DFT results

When the (010) ordered Mg₀.₂₅Zn₀.₇₅Se₀.₂₅Te₀.₇₅ surface (space group Cm) (8.5 Å thick) is calculated with HISS, the theoretical lowest direct band-gap energy E_dir is 3.217 eV.

When the (110) BeCdSe₂ surface (space group I4̄2d) (8.0 Å thick) is calculated with HSEsol, the theoretical lowest direct band-gap energy E_dir is 3.096 eV.

When a 2D slab of PtNiS₄ (space group P2/m) (1 monolayer) is calculated with N12-SX, the theoretical lowest direct band-gap energy E_dir is 1.557 eV.

We ran r2SCAN+D3(BJ) on a 2D slab of ThOPo (space group P4/nmm) (thickness of 2 layers) and found that its theoretical lowest direct band-gap energy E_dir is 0.937 eV.